When In on Ru's site in amorphous Ru50Zr50 (mean over sites) is calculated with PBEsol on r²SCAN geometries (remark: not checked against measurements; a learned potential made the glass; sites were chosen for an easy hop of the host's atom), the E_m into a neighbouring V_Ru is 0.82 eV.